## Si(001)-2×1 with all other surface sites capped by H, band of the wag of AsH2 bonded to Ge (one mode per cell) at the reacting site after the step AsH3(g) → AsH2* + H* (at the two atoms of one dimer (bare Ge and bare Ge)), cell covering 2.4 square nanometres
PBEsol results
remark: not checked against measurements; the product may have lower forms; rough, from few k-points
IR intensity per cell summed over both in-plane directions: 82 km/mol

## amorphous SiO2 with 4.1 OH/nm², band of the bend of OH bonded to Si (the highest in wavenumber of 4 such; one mode per cell) at the reacting site before the step O-H* + SiMe3(NMe2) → O-SiMe2(NMe2)* + CH4, cell covering 1.5 square nanometres
PBEsol results
remark: not checked against measurements; one small patch, and a learned potential made the glass; rough, from few k-points
IR intensity per cell summed over both in-plane directions: 200 km/mol